Computed values

underdense amorphous InGaZnO4 of density 4.75 g/cm³, O atom (bonded to 1 In, 1 Ga and 1 Zn at 1.81 to 2.03 Å), sample 1, generated by quenching, no defect introduced / HSE06 on r2SCAN geometries (remark: such values missed their lab check; a learned potential made the glass) / C_Q(¹⁷O) 3.86 MHz
monoclinic HfO2, (La_Hf–Vac_O) defect complex, O sublattice position coordinated by 3 Hf atoms, mean separation 2.08 Å, total spin magnetization 1 μB (charge state 0), 0 μB (charge state -1) / HSE06 (remark: such energies were too low in their lab check) / vertical emission energy for recombination of a conduction band electron with the defect in charge state 0 0.21 eV / vertical optical transition energy for electron ionization at q = -1 2.08 eV
amorphous InGaZnO_x (In/Ga/Zn molar ratio 3/1/2), O atom (bonded to 1 In and 2 Ga at 1.82 to 2.20 Å), sample 7, generated by quenching, no defect introduced / HSE06 on r2SCAN geometries (remark: such values missed their lab check; a learned potential made the glass) / C_Q(¹⁷O) 5.20 MHz
a 3-atom Co cluster on Si(111), with one CH3 on each top Si atom, unreacted with the surface / PBEsol (remark: the same calculation in r2SCAN+rVV10 missed its lab check; may include a change of the surface itself; an atom lies within the surface; the flat form isn't level) / energy of the heaped or upright form less the flat-lying form 2.28 eV